Q: What does dielectric-dependent PBE0 give for amorphous Ti0.6Tb0.4O1.8 on a 4H-SiC substrate (remark: a learned potential made the glass; 4f levels left out)?
A: The calculated Eg,ins is 5.146 eV.

Task: estimate the r2SCAN result for amorphous SiO2/largely crystalline HfO2 with an oxide layer whose cations are 50% B and 50% Ce (remark: a learned potential made the glass).
Answer: threshold voltage shift -0.518 V, thickness increase 2.612 angstrom and energy per cation relative to the crystalline oxide 0.366 eV

Task: estimate the r2SCAN+rVV10 result for Rh(111) (Fm-3m) on top of PtTe(0001) (R-3m).
Answer: separation work 2.17 J/m², shortest nearest-neighbour distance across the interface 2.51 angstrom and Φ(Rh) − Φ(PtTe) 0.48 eV

Q: What does r2SCAN+rVV10 with HSE06 band edges give for MgPSe3(0001) (R-3) with an InTe(111) (Fm-3m) overlayer (remark: this method failed a lab check: a barrier's change between two metals on one substrate)?
A: The φBn is 0.45 eV and the φBp is 2.55 eV.

Q: What does r2SCAN give for the InAlAs2(110)/ScPd2Ga interface?
A: The interfacial energy is 0.61 J/m².

Task: estimate the r2SCAN result for the 6H-SiC(0001)/VNi2Ga interface.
Answer: interfacial energy 1.52 J/m²

Q: What does r2SCAN+rVV10 give for a Cd(0001)/wurtzite-type AlN(10−10) stack (remark: this method failed its lab check)?
A: The ideal work of separation (W_sep) is 1.20 J/m², the work of adhesion (capped at twice the metal surface energy) is 0.92 J/m² and the equilibrium contact angle is 0 °.

Task: estimate the r2SCAN result for Hf2Si on AlN(000-1).
Answer: interfacial energy 2.06 J/m²

Task: estimate the HSE06 + spin-orbit coupling result for the GaAs1−xSbx (x = 0.625)/GaAs1−xSbx (x = 0.5) interface, (001) orientation, at the in-plane lattice constant of InP.
Answer: conduction band offset of GaAs0.5Sb0.5 with respect to GaAs0.375Sb0.625 -0.045 eV, valence band offset of GaAs0.375Sb0.625 with respect to GaAs0.5Sb0.5 0.139 eV, calculated band gap Eg of GaAs0.375Sb0.625 0.648 eV and calculated band gap Eg of GaAs0.5Sb0.5 0.741 eV

Q: What does r2SCAN+rVV10 give for a Pd(111)/anti-CdI2-type Ta2C(0001) stack?
A: The metal–substrate distance is 2.23 angstrom.

Task: estimate the r2SCAN+rVV10 with HSE06 band edges result for an InGaAs2(001) (P-4m2) [zincblende (100)]/BaGeO3(001) (P2_12_12_1) stack.
Answer: valence band offset of InGaAs2 with respect to BaGeO3 3.75 eV and conduction band offset of InGaAs2 with respect to BaGeO3 -1.19 eV

Q: What does r2SCAN+rVV10 with dielectric-dependent hybrid r2SCAN band edges give for a GaAs(110) (F-43m)/Ge(110) (Fd-3m) stack?
A: The valence band offset of GaAs with respect to Ge is -0.62 eV.
Measurements on the interface of Ge with GaAs find a valence band offset of 0.56 eV (in size, film, (110) face, (1x1) GaAs substrate, 17 A epitaxial Ge, XPS).